First-principles data

NiRuGaAl (Pmmm)
functional: DFT (r2SCAN)
shear modulus μ: 110 GPa
elastic modulus: 280 GPa
negative ratio of transverse to axial strain: 0.27
volumetric mass density: 8.44 g/cm^3
bulk modulus (K): 204 GPa
universal anisotropic index: 0.20

Na₃Mg₂SbO₆ (C2/m)
functional: DFT (r2SCAN)
shear modulus μ: 76.3 GPa
elastic modulus: 185 GPa
negative ratio of transverse to axial strain: 0.21
volumetric mass density: 4.23 g/cm^3
bulk modulus (K): 106 GPa
universal anisotropic index: 0.32

BiMg₂SbO₆ (R3)
functional: DFT (r2SCAN)
shear modulus μ: 68.6 GPa
elastic modulus: 176 GPa
negative ratio of transverse to axial strain: 0.28
volumetric mass density: 6.52 g/cm^3
bulk modulus (K): 133 GPa
universal anisotropic index: 0.29

Ti₂Zn₃Al₃ intermetallic (Pmmm)
functional: DFT (r2SCAN)
shear modulus μ: 86.4 GPa
elastic modulus: 208 GPa
negative ratio of transverse to axial strain: 0.20
volumetric mass density: 5.19 g/cm^3
bulk modulus (K): 116 GPa
universal anisotropic index: 0.06